Calculated properties

Q: What does rev-vdW-DF2 give for the reaction RuCp2* → Ru(Cp)* + (Cp)* on Ru(0001) precovered with 10.1 H per nm² (slab area 1.59 × 10⁻¹⁴ cm² per cell) (remark: this method missed its lab check on clean surfaces' barriers; the search may have missed a lower arrangement of the layer; DFT didn't follow the whole path)?
A: The intrinsic activation energy of the surface step, from the adsorbed reactant is 1.34 eV and the transition-state level on the energy profile, with the gas-phase reactant as zero is 0.46 eV.

Q: What does RPBE//rev-vdW-DF2 give for the dissociation of adsorbed MoO$_2$I into adsorbed MoO$_2$ and I on Mo(110) (remark: a bond is so stretched that an adsorbate may be little more than its pieces)?
A: The intrinsic activation energy of the surface step, from the adsorbed reactant is 0.06 eV.

Task: estimate the r2SCAN+rVV10//rev-vdW-DF2 result for cyclo[CH(O)CH$_2$CH$_2$CHCHCH$_2$CH$_2$CH]* → cyclo[CCH(O)CH$_2$CH$_2$CHCHCH$_2$CH$_2$]* + H* on Ir(111) (remark: the same calculation in rev-vdW-DF2 missed its lab check).
Answer: intrinsic activation energy of the surface step, from the adsorbed reactant 0.18 eV

Task: estimate the optB88-vdW//rev-vdW-DF2 result for the reaction CH3* → CH2* + H* on Rh(111) precovered with 6.0 CH3 per nm² (1.01 nm² cell) (remark: the same calculation in rev-vdW-DF2 missed its lab check on clean surfaces' barriers; the search may have missed a lower arrangement of the layer).
Answer: intrinsic activation energy of the surface step, from the adsorbed reactant 0.27 eV, E$_a$,rev (from separately adsorbed products) 0.53 eV and transition-state energy relative to that on the clean surface, both referenced to the gas phase -0.05 eV

Q: What does rev-vdW-DF2 give for the decomposition of chemisorbed or physisorbed CH$_3$CH(CH$_2$)NC(CH$_2$)N to surface-bound CH$_3$C(CH$_2$)NC(CH$_2$)N and H on Ni/Si-terminated NiSi(111) (remark: this method missed its lab check; a much lower path may exist)?
A: The intrinsic activation energy of the surface step, from the adsorbed reactant is 1.31 eV.

Q: What does r2SCAN+rVV10//rev-vdW-DF2 give for the splitting of surface-bound HI into adsorbed hydrogen and iodine atoms on N/Ti-terminated TiN(100) (remark: the same calculation in rev-vdW-DF2 missed its lab check; the saddle is mainly another motion than the bond's breaking)?
A: The intrinsic activation energy of the surface step, from the adsorbed reactant is 0.02 eV and the transition-state level on the energy profile, with the gas-phase reactant as zero is -0.41 eV.

Task: estimate the RPBE//rev-vdW-DF2 result for the reaction Mo((CH3)3CNH)((CH3)3CN)(NH2)* → Mo((CH3)3CNH)((CH3)3CN)(NH)* + H* on Mo/N-terminated β-Mo2N(001) (remark: the program warned about an electronic state).
Answer: intrinsic activation energy of the surface step, from the adsorbed reactant 1.05 eV

Task: estimate the rev-vdW-DF2 result for the CH$_2$NH$_2$* fragmentation step giving CH$_2$* + NH$_2$* on an W(110) slab (remark: this method missed its lab check).
Answer: intrinsic activation energy of the surface step, from the adsorbed reactant 0.77 eV

Task: estimate the optB88-vdW//rev-vdW-DF2 result for SiFI* → SiI* + F* on the Si-terminated C54-TiSi$_2$(111) surface (remark: the same calculation in rev-vdW-DF2 missed its lab check).
Answer: intrinsic activation energy of the surface step, from the adsorbed reactant 0.81 eV

Task: estimate the r2SCAN+rVV10//rev-vdW-DF2 result for SiH$_2$Cl* → SiHCl* + H* on the Si-terminated TaSi$_2$(10$\bar{1}$2) surface (remark: the same calculation in rev-vdW-DF2 missed its lab check; further bonds break past the saddle).
Answer: intrinsic activation energy of the surface step, from the adsorbed reactant 0.04 eV